r²SCAN+U gives BiCoRuO6 (space group P312, trigonal) an rms thermal displacement of Bi atoms parallel to c at 298 K of 0.072 Å, a √⟨u_⊥c²⟩ of Bi at 298 K of 0.074 Å, an rms thermal displacement of Co atoms parallel to c at 298 K of 0.068 Å, a √⟨u_⊥c²⟩ of Co at 298 K of 0.055 Å, an rms thermal displacement of Ru atoms parallel to c at 298 K of 0.066 Å and a √⟨u_⊥c²⟩ of Ru at 298 K of 0.054 Å.